Calculated properties

Task: estimate the DFT (r2SCAN) result for an In atom (bonded to 6 O; 3.21 Å from the defect) at interstitial H (charge -1; as H on metal; nearest metals Zn at 1.7 Å, In at 1.8 Å, Zn at 2.7 Å, Zn at 2.8 Å and Zn at 3.0 Å) in a-InGaZnO (In:Ga:Zn = 2:1:3) (remark: not checked against measurements; a learned potential made the glass; usually not the lowest form at this charge; includes a lasting rearrangement of the glass; without the cell's charged background, about 0.2 eV higher per unit of positive charge; with the core hole its sign may differ).
Answer: ΔE_B(In 1s, initial state) with respect to the pristine-film In average 0.01 eV and defect-induced initial-state shift in the In 1s binding energy of the same atom -0.08 eV

Task: estimate the DFT (r2SCAN) result for an In atom (neighbours O at 2.09, 2.10, 2.14, 2.18 and 2.24 Å; nearest metal In at 3.17 Å; 2.1 Å from the defect) at an O vacancy (charge +2; the missing O was bonded to 4 In; nearest metals In at 2.1 Å, In at 2.4 Å, In at 2.6 Å, In at 3.1 Å and In at 3.1 Å) in amorphous oxide of In and Zn in the atomic ratio 5:1 (remark: not checked against measurements; a learned potential made the glass; without the cell's charged background, about 0.2 eV higher per unit of positive charge; with the core hole its sign may differ).
Answer: ΔE_B(In 1s, initial state) with respect to the pristine-film In average 0.59 eV and defect-induced initial-state shift in the In 1s binding energy of the same atom 0.34 eV